compound	space group	theory	resistivity rise at 300 K [% per K]	resistivity at 77 K [μΩ cm]	resistivity of 8nm wire along best of three axes at 300 K [μΩ cm]	current weighted mean free path at 300 K [nm]	Drude lifetime at 300 K [fs]	electronic thermal conductivity by Wiedemann Franz at 300 K [W/(m K)]
Ca3Ni7B2	R-3m	r²SCAN	0.40	2.9	34	16	42	31